Task: estimate the HSE06 result for Mg8ZnN6 (space group C222).
Answer: computed min. direct gap 2.12 eV, calculated density 3.06 g/cm^3 and decomposition energy (negative if stable) 249 meV atom⁻¹

Q: What does r2SCAN give for Zr6Co2N (space group P21/c)?
A: The calculated density is 6.94 g/cm^3, the decomposition energy (negative if stable) is 39 meV atom⁻¹, the E_coh is 5.94 eV/atom and the electronic density of states at the Fermi level N(E_F) is 0.75 per eV per atom.

Q: What does r2SCAN give for a (211)-oriented surface of LiBS2 (space group I-42d)?
A: The surface energy γ is 0.44 J/m².

Task: estimate the r2SCAN result for Hf8C3N4 (space group C2/m).
Answer: modulus of elasticity in shear 174 GPa and elastic modulus 422 GPa

Q: What does r2SCANh give for Cd8SnGe7P16 (space group I-4)?
A: The enthalpy of formation is -0.18 eV/atom.

Task: estimate the r2SCAN result for Ba2SiSe2S2 (space group P2_1/m).
Answer: cell volume per atom 29.1 Å^3/atom

Task: estimate the r2SCAN+rVV10 result for Ba8AuBi5 (space group I-4).
Answer: calculated density 6.65 g/cm^3, decomposition energy (negative if stable) 11 meV atom⁻¹ and E_coh 3.60 eV/atom

Q: What does HSE06 give for ordered BeSn0.5Ge0.5P2 (space group I-4)?
A: The N_v*K* for holes (HSE06) is 1.3, the HSE06 hole effective mass along the lightest direction is 0.38 m0, the m_h* in the heaviest direction (HSE06) is 0.42 m0, the smallest HSE06-calculated vertical energy distance from the hole band to the next band near the VB edge is 0.06 eV, the assured HSE06 complexity factor for holes is 1.3 and the assured HSE06 hole DOS effective mass is 0.46 m0.

Task: estimate the r2SCAN result for TcRhAl2 (space group Fm-3m).
Answer: enthalpy of formation -0.71 eV/atom

Q: What does r2SCAN give for a (0001)-oriented surface of RbW2O6 (space group R3m)?
A: The surface energy γ is 0.65 J/m².

Q: What does r2SCAN give for a neutral C vacancy in Zr2TiC3 (space group P-3m1) (C-rich)?
A: The defect formation energy is 0.74 eV.

Q: What does r2SCAN+rVV10 give for a (20-25)-oriented surface of beta1-Mg3In?
A: The E_vac − E_F is 3.85 eV.

Task: estimate the r2SCAN result for La2AlGe (space group Amm2).
Answer: calculated density 5.55 g/cm^3, decomposition energy (negative if stable) 33 meV atom⁻¹, E_coh 4.58 eV/atom and electronic density of states at the Fermi level N(E_F) 0.57 per eV per atom

Q: What does r2SCAN+rVV10 give for NbSeS (space group P-3m1)?
A: The exfoliation energy is 23.34 meV/Å².

Q: What does r2SCAN give for a (001)-oriented surface of Sr3Si2As4 (space group C2/c)?
A: The surface energy γ is 0.46 J/m².

Q: What does r2SCAN give for a (101)-oriented surface of kesterite-type Cu2MgSnS4?
A: The surface energy γ is 0.54 J/m².

Task: estimate the r2SCAN+rVV10 result for LaSnBi (space group Cmcm).
Answer: cell volume per atom 30.2 Å^3/atom

Q: What does r2SCAN+rVV10 give for a (112)-oriented surface of BaCuSeF (space group P4/nmm)?
A: The surface energy γ is 0.66 J/m².

Task: estimate the r2SCAN result for ZrTiPd (space group Amm2).
Answer: elongation of the equilibrium crystal shape 1.04, flatness of the Wulff polyhedron 1.01, area fraction of the dominant facet family in the Wulff shape 18.6 %, weighted surface energy of the Wulff shape 1.81 J/m², formation energy of a 5 nm nanoparticle -0.170 eV/atom and Wulff shape sphericity Ψ 0.97

Q: What does PBEsol give for a (100)-oriented surface of La3IrGe2 (space group Pnma)?
A: The E_vac − E_F is 2.96 eV.

Task: estimate the r2SCAN result for Hf2Zn3Al (space group Pmm2).
Answer: computed electronic band gap 0.00 eV

In experiments on CuInTe2 (I-42d), the density is 6.1 g/cm³ (chalcopyrite) and the cohesive energy is 2.78 eV per atom (heat of atomization).
Q: What does r2SCAN+rVV10 give for CuInTe2 (space group I-42d)?
A: The calculated density is 6.04 g/cm^3 and the E_coh is 3.28 eV/atom.

Q: What does r2SCAN give for a (001)-oriented surface of Ni5Si2 (space group Cccm) (NSP calculation)?
A: The surface energy γ is 2.14 J/m².

Q: What does linear response in LDA give for Ba2NiRh (space group R3m)?
A: The max. Stoner factor is 0.71.